DFT results

With r²SCAN, we obtain for Pd2Cu5Al (space group P4/mmm) a shear modulus of 36 GPa and an elastic modulus (E) of 101 GPa. Calculations on the (001) surface of RbNa2Bi (space group Pmmn) with r2SCAN+rVV10 yield a surface formation energy of 0.34 J m-2. Calculations on Ag<sub>3</sub>PTe<sub>4</sub> (space group #31) with r2SCAN+rVV10 yield a cell volume per atom of 29.7 Å³/atom. Calculations on the (102) facet of MgBeTe<sub>2</sub> (space group #122) with r²SCAN (remark: on (102), next to Be, Mg and Te) yield a r2SCAN dissociative adsorption energy of H<sub>2</sub> (adjacent fragments) of 0.85 eV. Calculations on Mn12Ge5 (space group C2/m) with r²SCAN yield a cell volume per atom of 14.7 Å³/atom. Calculations on a chromium-for-bismuth substitution (Cr<sub>Bi</sub>) in Bi<sub>2</sub>MoO<sub>6</sub> (space group #41) with r2SCAN, against HSE06's band edges yield a depth of the donor charge transition level from the CBM of 1.41 eV, a depth of the deepest CTL from the closest band edge of 1.41 eV, a defect emission peak energy of 0.76 eV and a defect capture barrier E<sub>b</sub> (classical) of 0.13 eV. Calculations on Ca<sub>3</sub>MgTe<sub>4</sub> (space group #221) with r2SCAN+rVV10 yield a cell volume per atom of 30.7 Å³/atom. Calculations on Hf<sub>4</sub>GaC<sub>2</sub> (space group #63) with r²SCAN yield a formation energy of -0.84 eV/atom. Calculations on Suzuki-type Li<sub>6</sub>MgBr<sub>8</sub> with r2SCAN+rVV10 yield a volumetric mass density of 3.63 g/cm^3, an energy above the lowest-energy combination of other phases of 0 meV per atom and a cohesive energy of 3.29 eV/atom. Calculations on the (221) facet of Fe<sub>3</sub>Pd<sub>5</sub> (space group #65) with r²SCAN yield a surface formation energy of 1.63 J m-2. With HSE, we obtain for Mg2Cd3S5 (space group I-4m2) a theoretical E<sub>g</sub>^dir of 2.92 eV. Calculations on CuMgInTe<sub>3</sub> (space group #8) with HSE yield a theoretical E<sub>g</sub>^dir of 1.42 eV. With HSE, we obtain for Zn2SnS4 (space group I-4) a theoretical E<sub>g</sub>^dir of 2.63 eV, a theoretical band gap in the presence of spin-orbit coupling of 2.61 eV, a volumetric mass density of 3.94 g/cm^3 and an energy above the lowest-energy combination of other phases of 40 meV per atom. With RPBE, we obtain for Pd<sub>13</sub>S<sub>2</sub> (space group #2) (remark: on (001)) a RPBE electric double-layer capacitance of 14.3 μF/cm² and a PZC (RPBE) of 0.11 V. Calculations on ordered ZnTe<sub>0.125</sub>Se<sub>0.875</sub> (space group #216) with r2SCAN+rVV10 yield a formation energy of -0.78 eV/atom. With r2SCAN+rVV10, we obtain for Zn3Cr3O8 (space group R-3m) a maximum atomic magnetic moment μ<sub>max</sub> of 2.23 Bohr magnetons, a magnetic polarization J of 0.65 T, an unsigned degree of spin polarisation at E<sub>F</sub> of 100 % and an energy change from FM to the most stable non-FM ordering of 10 meV per magnetic atom. Calculations on Y<sub>3</sub>In<sub>5</sub>S<sub>12</sub> (space group #11) with a fit to the RPA's screening (on r2SCAN's bands) yield an inverse range of the dielectric screening of 1.27 Å⁻¹. Calculations on the (112) facet of PdBe<sub>3</sub> (space group #139) with r²SCAN (remark: on (112), O next to Be, H to Pd) yield a r2SCAN H<sub>2</sub>O* dissociation barrier of 0.67 eV and an E<sub>TS</sub>(H<sub>2</sub>O dissociation, r²SCAN) of -0.003 eV. Calculations on La<sub>4</sub>As<sub>3</sub> (space group #220) with r2SCAN+rVV10 yield a shear modulus of 34 GPa and an elastic modulus (E) of 88 GPa. With r²SCAN, we obtain for NaScP2S6 (space group Fdd2) an average electron effective mass of 4.96 mₑ. Calculations on the (001) facet of CeRuAsN (space group #129) with r²SCAN (remark: on the Ce side of (001), O next to Ce, H to Ce and N) yield a r2SCAN H<sub>2</sub>O* dissociation barrier of 0.31 eV. With r²SCAN, we obtain for LaHgGa (space group #187) a magnetic moment of 0.00 μB per atom. With r²SCAN, we obtain for the (032) surface of Li2MgGeO4 (space group Pc) (remark: may be polar) a surface formation energy of 1.12 J m-2. Calculations on Sc2CuSi2 (space group P4/mbm) with r²SCAN yield a cell volume per atom of 16.6 Å³/atom.